First-principles data

ordered Ge1.5Si1.5C2 in Imm2, #44, +0.75% shear strain between [010] and [100] by PET-OMat-S (machine-learned potential) -> strain-induced change in total energy 0.196 meV per atom, shear stress component 0.579 GPa
CF4 in Cmc2_1, #36, at 1 GPa by mTASK -> effective mass of electrons 0.85 mₑ
AuSbSe in C2/m, #12, at 2 GPa by MACE-MPA-0 (machine-learned potential) -> volume 25 A^3/atom
SrK6F8 in R-3, #148 by PET-MAD-S 1.6 (machine-learned potential) -> heat of formation -3.1 eV/atom
ScNi4Co in F-43m, #216 by PBEsol -> magnetization M 0.5 μ_B/atom
Sc5SiSeS3 in Cm, #8, -1.2% biaxial strain in the (010) plane by HSE06 -> volume 18 A^3/atom
B5AlN4Sb2 in R3, #146 by PBEsol -> theoretical E_gap 0.0 eV
LaTaN2O in Fmmm, #69 by HSE06 -> unit-cell edge length a 7.887 angstrom, length of lattice vector b 8.002 angstrom, length of lattice vector c 8.243 angstrom, volumetric mass density 9.292 g/cm3, average nearest-neighbour interatomic distance 2.140 angstrom, shortest Ta nearest-neighbour distance 2.032 angstrom
SnSe in P21/m by r2SCAN+rVV10 -> effective mass of electrons 0.19 mₑ
Zr6RuRh in I4/mmm, #139 by r²SCAN -> unit-cell edge length a 4.660 angstrom, length of lattice vector c 14.85 angstrom, volumetric mass density 7.735 g/cm3, average nearest-neighbour interatomic distance 2.908 angstrom
CuHg2AlTe4 in Pmn2_1, #31 by PBEsol0 (remark: doubtful: the k-mesh, or the interpolation on it, may be too coarse) -> optical absorption threshold at 10 per micron 2.337 eV
Ta3TiCr2Pt2 in I4mm, #107, on the lattice of Ta3TiMo2Pt2 by r²SCAN -> theoretical E_gap 0.0 eV
Ba3CoV2O9 in P-3m1, #164 by PET-OMat-S (machine-learned potential) -> lowest optical phonon frequency at Γ (imaginary shown as negative) -261.6 cm⁻¹
ordered Ba0.5Sr0.5GaF5 in Imm2, #44 by r2SCANh -> theoretical E_gap 7.0 eV
Au2CuSn in Fm-3m, #225, at 6 GPa by r²SCAN -> volume 17 A^3/atom
Ta2Cr in I4/mmm by HSE12 -> compression modulus 217 GPa
BaMg6Ag4 in P-6m2, #187, +2.25% shear strain between [11-20] and [0001] by MACE-MPA-0 (machine-learned potential) -> strain-induced change in total energy 0.873 meV per atom, shear stress component 0.534 GPa
AlNbF8 in Amm2, #38 by rev-vdW-DF2 -> optical absorption threshold at 10 per micron 5.725 eV, optical reflectivity at a wavelength of 589 nm 5.548 %, refractive index at a wavelength of 589 nm 1.616, imaginary refractive index (589 nm) 0.000, refractive index at a wavelength of 193 nm 2.107, imaginary refractive index (193 nm) 1.010
hcp Ni by WC (remark: doubtful) -> average Fermi velocity 1.977 10⁵ m/s
BaPbNCl in Pmm2 by BEEF-vdW -> volume 29 A^3/atom
PbGe3Te4 in Pm-3m, #221 by optB88-vdW (remark: doubtful: so small a gap may close between the k-points) -> theoretical E_gap 0.0 eV
ordered NaSbSe0.5S1.5 in Pm, #6 by PET-OMAD-S (machine-learned potential) -> volume 23 A^3/atom
PdSn3P4 in Pc, #7 by SevenNet-l3i5 (machine-learned potential) -> volume 25 A^3/atom
ZrTi2Pt3Si3 in P3m1, #156, +2% biaxial strain in the (0001) plane by PBEsol -> effective mass of electrons 0.49 mₑ